When monoclinic AlIr2Ca2 in C2/c is calculated with r2SCAN meta-GGA, the Vzz at the Ir nucleus is -33.0 ×10²¹ V/m² and the EFG asymmetry (Ir) is 0.24. When monoclinic Co5Mn in C2/m is calculated with r2SCAN+SOC, the magnetocrystalline anisotropy coefficient is 0.62 MJ/m³, the magnetic anisotropy energy (MAE) is 0.044 meV per magnetic atom, the magnetic anisotropy field HK is 0.71 T, the magnetic hardness parameter is 0.40 and the upper bound on (BH)_max is 842 kJ/m³. We ran HSE06+SOC on LaCuOTe in P4/nmm and found that its undoped Seebeck coefficient at 900 K is -38 μV K⁻¹. When hexagonal InAuS2 in P6_3/mmc is calculated with r2SCAN meta-GGA, the Vzz at the Au nucleus is -49.9 ×10²¹ V/m², the EFG asymmetry (Au) is 0.00, the modulus of the gold nuclear quadrupole coupling e²Qq/h is 660 MHz and the position of the highest-frequency peak in the gold NQR spectrum is 330 MHz. When tetragonal CoBaF4 in I4/mcm is calculated with r2SCAN+U shifted to the HSE06 gap, the n(E ⊥ c) at 589 nm is 1.52 and the real part of the refractive index for E ∥ c at 589 nm is 1.54. We ran r2SCAN meta-GGA on tetragonal Au4La3Ca in I4/mmm and found that its Vzz at the Au nucleus is -1.20 ×10²¹ V/m² and its EFG asymmetry (Au) is 0.71. When monoclinic SnAg2SrSe2S2 in C2 is calculated with r2SCAN+rVV10, the Ag rms displacement from equilibrium along a, ⟨u_a²⟩^(1/2), at 298 K is 0.166 Å, the root mean square displacement (RMSD) of Ag along the crystallographic b axis at 298 K is 0.161 Å, the Ag c-axis RMS displacement at 298 K is 0.134 Å, the Sr rms displacement from equilibrium along a, ⟨u_a²⟩^(1/2), at 298 K is 0.144 Å, the root mean square displacement (RMSD) of Sr along the crystallographic b axis at 298 K is 0.143 Å and the Sr c-axis RMS displacement at 298 K is 0.154 Å. We ran r2SCAN with HSE06 band edges on La_Ba in hexagonal BABF in P-62c (in the growth that favours it most) (remark: further charges may be stable) and found that its energy of defect formation with the Fermi level at the gap centre is 0.16 eV. When tetragonal SnLa2CaO in P4/mmm is calculated with r2SCAN+rVV10, the modulus of rigidity (G) is 34.8 GPa, the E-modulus is 89.5 GPa, the Poisson's ratio σ is 0.29, the bulk modulus B is 70.1 GPa and the universal anisotropy index A^U is 0.70. When N_i in monoclinic Al7BN8 in Cm (in the growth that favours it most) is calculated with r2SCAN with HSE06 band edges (remark: further charges may be stable), the energy of formation for net charge +3 with the electron chemical potential at the VBM is -0.07 eV and the energy of formation for net charge +2 with the electron chemical potential at the VBM is 0.67 eV. We ran r2SCAN+SOC on orthorhombic IrNiFe14 in Cmmm and found that its magnetocrystalline anisotropy coefficient is 0.22 MJ/m³, its magnetic anisotropy energy (MAE) is 0.017 meV per magnetic atom, its magnetic anisotropy field HK is 0.23 T, its magnetic hardness parameter is 0.22 and its upper bound on (BH)_max is 393 kJ/m³. We ran r2SCAN meta-GGA on hexagonal CeHTe in P6_3/mmc and found that its E above hull is 16 meV/atom. We ran r2SCAN meta-GGA on Ag6OsF12 in R-3 and found that its Vzz at the Ag nucleus is -5.16 ×10²¹ V/m², its EFG asymmetry (Ag) is 0.86, its Vzz at the Os nucleus is 4.46 ×10²¹ V/m², its EFG asymmetry (Os) is 0.00, its modulus of the osmium nuclear quadrupole coupling e²Qq/h is 92.7 MHz and its position of the highest-frequency peak in the osmium NQR spectrum is 46.3 MHz. We ran r2SCAN+SOC on tetragonal Pt12Cr3Hf in P4/mmm and found that its magnetocrystalline anisotropy coefficient is 1.54 MJ/m³, its magnetic anisotropy energy (MAE) is 0.78 meV per magnetic atom, its magnetic anisotropy field HK is 8.7 T, its magnetic hardness parameter is 3.12 and its upper bound on (BH)_max is 40 kJ/m³. When the Mössbauer signal from 197Au nuclei in tetragonal InAuBaGe2 in I4mm is calculated with r2SCAN meta-GGA, the Au quadrupole splitting is -0.19 mm/s, the Vzz at the Au nucleus is -1.80 ×10²¹ V/m² and the EFG asymmetry (Au) is 0.00. We ran r2SCAN meta-GGA on VN on AlN(000-1) and found that its interfacial energy σ is 2.14 J/m².